V4Mo5 (110) (I4/mmm), 12.9 Å thick by GGA-PBEsol -> DOS within ~0.2 eV of EF 0.776 states/eV per atom
TaW (110) (Fd-3m), 9.1 Å thick by DFT-LDA -> DOS within ~0.2 eV of EF 0.863 states/eV per atom
AuAl (100) (Pnma), 15.5 Å thick by r2SCAN+SOC -> DOS within ~0.2 eV of EF 0.274 states/eV per atom
AgAl3 (100) (Pmmn), 7.3 Å thick by vdW-DF-cx (remark: doubtful) -> DOS within ~0.2 eV of EF 0.252 states/eV per atom
SrCa2Mg2Ga2 (11-20) (R-3m), 4.8 Å thick by r²SCAN -> DOS within ~0.2 eV of EF 0.744 states/eV per atom
Zr6C5O (010) (C2/m), 14.8 Å thick by r²SCAN -> DOS within ~0.2 eV of EF 0.341 states/eV per atom
YPd2Sn (110) (Fm-3m), 9.5 Å thick by GGA-PBEsol -> DOS within ~0.2 eV of EF 0.610 states/eV per atom
ZrB12 (001) (Fm-3m), 3.7 Å thick by r2SCAN+SOC -> DOS within ~0.2 eV of EF 0.463 states/eV per atom
Rh2Ga5 (C2/c), (001) surface, 10.7 Å film by HSE -> DOS within ~0.2 eV of EF 0.230 states/eV per atom
In3Ga2Sn2 (100) (C2/m), 15.3 Å thick by r²SCAN (remark: doubtful) -> DOS within ~0.2 eV of EF 0.368 states/eV per atom
V3Au2 (110) (I4/mmm), 8.6 Å thick by HISS -> DOS within ~0.2 eV of EF 0.619 states/eV per atom
U2SbN2 (101) (I4/mmm), 3.6 Å thick by r²SCAN -> DOS within ~0.2 eV of EF 0.431 states/eV per atom, DOS spin polarization near EF 75.69 %, largest local spin magnetic moment μ_spin 1.626 Bohr magnetons
Sr3Pd2Sn3 (C2/m), (010) surface, 11.7 Å film by GGA-PBEsol -> DOS within ~0.2 eV of EF 0.649 states/eV per atom
Au8AgZn6 (10-11) (R-3), 11.9 Å thick by HSE -> DOS within ~0.2 eV of EF 0.239 states/eV per atom
Ag3Zn3Al2 (010) (C2/m), 11.4 Å thick by r²SCAN -> DOS within ~0.2 eV of EF 0.320 states/eV per atom
Y2PdGe (010) (Amm2), 5.8 Å thick by GGA-PBEsol -> DOS within ~0.2 eV of EF 1.086 states/eV per atom
half-Heusler GdPdBi by PBEsol+SOC -> DOS within ~0.2 eV of EF 0.945 states/eV per atom, largest local spin magnetic moment μ_spin 6.759 Bohr magnetons, largest magnitude of the atomic orbital moment μL 0.072 Bohr magnetons
Sr2CuFeO3S (100) (P4/nmm), 3.8 Å thick by PBEsol+SOC -> DOS within ~0.2 eV of EF 0.306 states/eV per atom, largest local spin magnetic moment μ_spin 3.730 Bohr magnetons, largest magnitude of the atomic orbital moment μL 0.037 Bohr magnetons
HfAgZn, (10-10) film, about 13 Å thick (on the ordered crystal's own axes), with Cu for the outermost Ag by HSE -> DOS within ~0.2 eV of EF 0.619 states/eV per atom
Y2NiZn (P4/mmm) by GGA-PBEsol -> DOS within ~0.2 eV of EF 0.606 states/eV per atom, mean Fermi speed 4.645 10⁵ m/s, G_VRH 36.06 GPa, E_VRH 93.90 GPa, elastic stiffness coefficient c11 130.8 GPa, elastic stiffness coefficient c12 55.66 GPa
LaIrAl2 (R3m), (11-20) surface, 6.5 Å film by vdW-DF3-opt2 -> DOS within ~0.2 eV of EF 0.727 states/eV per atom
Sr2PdIn2, (001) film, about 11 Å thick (on the ordered crystal's own axes), with Ga for the outermost In by GGA-PBEsol -> DOS within ~0.2 eV of EF 0.728 states/eV per atom
Fe4Pd4Ni (001) (I4/mmm), 5.4 Å thick by GGA-PBEsol -> DOS within ~0.2 eV of EF 1.107 states/eV per atom, DOS spin polarization near EF -64.12 %, largest local spin magnetic moment μ_spin 3.030 Bohr magnetons
Y2ZnIn (110) (Fm-3m), 10.3 Å thick by HSE (remark: doubtful) -> DOS within ~0.2 eV of EF 0.728 states/eV per atom
Mg6La2Ge3 (10-10) (P-62m), 7.1 Å thick by HSE (remark: doubtful) -> DOS within ~0.2 eV of EF 0.282 states/eV per atom
Ru2RhCo3 (P3m1), (11-20) surface, 7.9 Å film by GGA-PBEsol -> DOS within ~0.2 eV of EF 1.323 states/eV per atom, DOS spin polarization near EF -27.29 %, largest local spin magnetic moment μ_spin 1.945 Bohr magnetons
Ni2ZrGe2 (P4/nmm) by DFT-LDA -> DOS within ~0.2 eV of EF 0.515 states/eV per atom
BaIrAs2 (100) (Cmcm), 11.5 Å thick by GGA-PBEsol -> DOS within ~0.2 eV of EF 0.467 states/eV per atom
Ru2IrO6, (0001)-cut slab, thickness ≈ 8 Å, indexed as {111} in the underlying cubic cell, S substituted for the outermost O by r²SCAN -> DOS within ~0.2 eV of EF 0.583 states/eV per atom
Sc3SiTe2 (010) (C2/m), 18.0 Å thick by SG4 -> DOS within ~0.2 eV of EF 0.456 states/eV per atom
Pt3Te2 (R32) by r²SCAN -> DOS within ~0.2 eV of EF 0.296 states/eV per atom
TaNb2Mo5 (100) (I4/mmm), 11.2 Å thick by r²SCAN -> DOS within ~0.2 eV of EF 0.709 states/eV per atom